First-principles data

When Rb2NaLiCa4I12 (C2/m) is calculated with r2SCAN+rVV10, the volume is 42.6 Å³ per atom.
When LiBiTe₂ (No. 166) is calculated with r2SCAN+rVV10, the volume is 29.3 Å³ per atom.